Simulation summary

Q: What does DFT (PBEsol) give for a sheet of GeBi2STe3 (remark: doubtful)?
A: The EA is 4.46 eV.

Q: What does HSE06 hybrid DFT give for a sheet of LiBiBr4?
A: The EA is 4.26 eV.

Task: estimate the HSE06 hybrid DFT result for a sheet of Mg2SnSe6O (remark: doubtful).
Answer: EA 4.29 eV

Q: What does HSE06@PBE give for a sheet of Sn3S4Se2 (+1.5% biaxial strain in its plane) (remark: doubtful)?
A: The EA is 4.91 eV.

Task: estimate the HSE06 hybrid DFT result for a sheet of GeBi2S2Te2 (remark: doubtful: the step to a band edge, which was taken from another method's bands, may not hold here).
Answer: EA 5.07 eV

Task: estimate the DFT (PBEsol) result for a sheet of As2S3 (+1% uniaxial strain in its plane, at right angles to a shortest lattice vector).
Answer: EA 3.89 eV

Q: What does HSE06 hybrid DFT give for a sheet of Mo2S3Se (+0.5% biaxial strain in its plane) (remark: doubtful)?
A: The EA is 4.33 eV.

Task: estimate the DFT (PBE) result for a sheet of HfZrS4 (on the lattice of HfTiS4).
Answer: EA 5.39 eV

Q: What does rSCAN give for a sheet of WPCl (+1% biaxial strain in its plane) (remark: doubtful)?
A: The EA is 5.67 eV.

Task: estimate the rev-vdW-DF2 result for a sheet of GeSb2Se4 (remark: doubtful).
Answer: EA 4.97 eV

Task: estimate the PW91 result for a sheet of CdI2.
Answer: EA 3.98 eV

Task: estimate the DFT (PBEsol) result for a sheet of In5GaSe6 (+3% biaxial strain in its plane).
Answer: EA 4.67 eV

Task: estimate the DFT-LDA result for a sheet of FeGaO2Br2 (on the lattice of FeGaO2Cl2) (remark: doubtful).
Answer: EA 5.96 eV

Q: What does WC give for a sheet of CdBi2Te4?
A: The EA is 4.51 eV.

Task: estimate the PBEsol+D3(BJ) result for a sheet of SnSSe (+0.75% uniaxial strain in its plane, at right angles to a shortest lattice vector) (remark: doubtful).
Answer: EA 5.55 eV

Q: What does DFT-LDA give for a sheet of TiPt2Se3S3 (remark: doubtful)?
A: The EA is 5.62 eV.

Task: estimate the DFT (PBE) result for a sheet of BiSbS3.
Answer: EA 5.18 eV

Q: What does DFT-LDA give for a sheet of Al2SeS?
A: The EA is 4.22 eV.

Task: estimate the optB88-vdW result for a sheet of PbS.
Answer: EA 2.83 eV

Q: What does HSE06@PBE give for a sheet of MoSeTe (+1.5% uniaxial strain along a shortest lattice vector) (remark: doubtful)?
A: The EA is 3.15 eV.

Task: estimate the HSE06@PBE result for a sheet of ordered W0.5Mo0.5Se2 (on the lattice of WMoS4).
Answer: EA 3.34 eV

Task: estimate the DFT-LDA result for a sheet of SnPtS2Se2 (remark: doubtful).
Answer: EA 4.84 eV

Q: What does HSE06@PBE give for a sheet of HfSn3S8 (+1% biaxial strain in its plane)?
A: The EA is 5.59 eV.

Task: estimate the DFT-LDA result for a sheet of CdSn3O4 (+2% uniaxial strain in its plane, at right angles to a shortest lattice vector) (remark: doubtful).
Answer: EA 2.53 eV